Calculated properties

With r²SCAN, we obtain for rhombohedral Al4C3 (+3% strain applied along the [11-20] axis) a cell parameter along the c axis of 24.85 Å, a ρ_calc of 2.938 g/cm^3, a mean nearest-neighbour (NN) spacing of 1.959 Å, a distance from aluminum to the closest atom in its first coordination shell of 1.913 Å, a d_max from Al to its first coordination shell of 2.210 Å and a mean transverse normal strain of -0.621 %. As measured, unstrained Al4C3 (D7_1 type, R-3m) has a = 3.33, c = 24.98 Å. As measured, unstrained Al4C3 (hexagonal, R-3m) has a density of 2.95 g/cm³ (298 K).